Computed values

1. CrB-type zirconium monosilicide: HSE06 (remark: not checked against measurements) total Fermi surface area, summed over both spins 12.8 Å⁻², average carrier speed at the Fermi level 7.19 ×10⁵ m/s, electronic density of states at the Fermi energy, N(EF) 0.210 states/(eV atom)